Relaxed structures from a DFT study of the etch step *Al + *OH + HBr(g) → *Al-Br + H2O(g) (HBr turning OH into H2O) on hydroxylated α-Al2O3(0001), with 15.3 bridging OH per nm²

They can include metastable forms and reference structures, such as a clean host or a free molecule. Learned potentials proposed many of the starting structures, and made any amorphous part.

A slab (Al49BrH20O83), relaxed in r2SCAN+rVV10 with the first 35 atoms held:
153
Lattice="12.5758 0 0 -6.2879 10.891 0 0 0 22.5" pbc="T T F"
Al 0.001 0 6
Al 8.085 1.556 6
Al 3.594 3.112 6
Al -0.897 4.668 6
Al 7.187 6.224 6
Al 2.696 7.78 6
Al -1.796 9.335 6
O 11.002 0.59 6.137
O 1.299 1.069 6.137
O 3.871 1.453 6.137
O 6.511 2.146 6.137
O 9.383 2.625 6.137
O -0.621 3.009 6.137
O 2.019 3.702 6.137
O 4.892 4.181 6.137
O 7.464 4.565 6.137
O -2.472 5.258 6.137
O 0.401 5.737 6.137
O 2.972 6.121 6.137
O 5.612 6.814 6.137
O -4.091 7.293 6.137
O -1.519 7.677 6.137
O 1.121 8.369 6.137
O 3.994 8.848 6.137
O 6.565 9.233 6.137
O -3.37 9.925 6.137
O -0.498 10.404 6.137
O 2.074 10.789 6.137
Al 5.391 1.038 7.002
Al 0.899 2.594 7.002
Al 8.984 4.149 7.002
Al 4.492 5.705 7.002
Al 0.001 7.261 7.002
Al -4.491 8.817 7.002
Al 3.594 10.373 7.002
Al 2.694 0.519 7.281
Al 10.779 2.076 7.283
Al 6.29 3.632 7.277
Al 1.795 5.188 7.281
Al -2.695 6.742 7.282
Al 5.388 8.297 7.283
Al 0.9 9.853 7.277
O 4.274 0.065 8.276
O 6.793 0.561 8.273
O 9.602 0.931 8.276
O -0.207 1.616 8.297
O 2.295 2.108 8.29
O 5.112 2.493 8.266
O 7.87 3.178 8.276
O 10.382 3.671 8.274
O 0.615 4.043 8.276
O 3.375 4.735 8.276
O 5.889 5.228 8.275
O 8.696 5.602 8.276
O -1.117 6.29 8.279
O 1.395 6.782 8.276
O 4.203 7.156 8.277
O 6.964 7.852 8.29
O -3.097 8.342 8.279
O -0.285 8.712 8.272
O 2.478 9.4 8.278
O 4.997 9.886 8.289
O -4.783 10.268 8.291
Al 8.096 1.558 9.149
Al 3.603 3.123 9.143
Al -1.792 9.332 9.141
Al -0.899 4.667 9.151
Al 7.182 6.221 9.154
Al 2.691 7.775 9.152
Al 6.283 10.882 9.168
Al 5.417 1.039 9.589
Al 0.894 2.595 9.619
Al 8.976 4.156 9.61
Al 4.483 5.711 9.614
Al -0.011 7.261 9.612
Al -4.503 8.809 9.624
Al 3.585 10.364 9.614
O 3.904 1.708 10.414
O -0.687 10.297 10.445
O 8.357 0.12 10.458
O 11.185 0.478 10.456
O 1.122 0.922 10.524
O 6.699 2.035 10.458
O 9.193 2.522 10.455
O -0.626 3.236 10.454
O 2.203 3.589 10.462
O 4.7 4.083 10.466
O 7.455 4.784 10.459
O -2.294 5.148 10.463
O 0.206 5.632 10.462
O 2.957 6.34 10.461
O 5.787 6.7 10.464
O 8.288 7.179 10.463
O -1.536 7.907 10.455
O 1.294 8.258 10.462
O 3.799 8.733 10.463
O 6.586 9.46 10.545
O -3.214 9.832 10.47
Al 2.788 0.587 11.266
Al 10.766 2.09 11.373
Al 6.285 3.623 11.387
Al 1.785 5.185 11.389
Al -2.706 6.74 11.402
Al 5.369 8.273 11.418
Al 0.892 9.854 11.387
Al 8.058 1.573 11.722
Al 3.568 3.151 11.734
Al -0.929 4.697 11.724
Al 7.154 6.227 11.723
Al 2.652 7.795 11.724
Al -1.822 9.35 11.711
Al 12.49 0.019 11.761
O 2.425 1.965 12.513
O -2.985 8.241 12.547
O -2.246 10.887 12.541
O 6.926 0.445 12.598
H 4.769 0.634 12.638
O 9.6 1.105 12.553
O -0.457 1.569 12.588
H 0.312 2.16 12.639
O 5.103 2.638 12.552
O 7.654 3.091 12.622
O 10.51 3.569 12.596
O 0.61 4.206 12.562
O 3.151 4.654 12.635
O 6.021 5.09 12.594
O 8.695 5.765 12.568
O -1.337 6.213 12.622
O 1.52 6.665 12.6
O 4.177 7.298 12.572
O 6.698 7.702 12.643
O -0.29 8.885 12.561
O 2.255 9.319 12.622
O 5.06 9.763 12.583
H 3.022 9.917 12.646
H 8.406 3.707 12.651
H 3.896 5.279 12.666
H -0.596 6.84 12.663
H 7.419 8.32 12.837
H 7.302 0.164 13.436
H 2.582 1.609 13.394
H -1.691 3.281 13.432
H 6.381 4.83 13.445
H 1.893 6.396 13.443
H 9.785 1.328 13.465
H 5.276 2.842 13.47
H 0.783 4.44 13.473
H 8.882 5.979 13.481
H 4.377 7.544 13.475
H -2.814 8.108 13.48
H -0.129 9.116 13.475
H 5.421 9.601 13.464
Br -4.924 10.394 13.943
